Within PET-MAD-S 1.6 (machine-learned potential), CaF2 (Pnma) is found to have a total energy relative to the CaF₂-type structure of 32.69 meV atom⁻¹.